Within PET-OMAD-S (machine-learned potential), Zr4Se3S [I4mm] is found to have a transverse speed of sound in a polycrystal of 2.499 km/s and an elastic Debye temperature of 309.5 K. Mg3Nb2O8 [R-3m] (fixed Mg3V2O8 cell) was studied in HSE06, where its calculated band gap equals 5.9 eV. BaLiBSe3 [C2/m] (under 6 GPa pressure) was studied in PBEsol (remark: without LO-TO splitting), where its top optical phonon equals 756 cm⁻¹. Hf2WRu [P4/mmm] was studied in PBEsol+DMFT, where its largest lasting moment of a d shell in the paramagnet equals 0.063 μB, its largest instantaneous moment of a d shell equals 1.468 μB and its mass enhancement of the quasiparticles equals 1.025.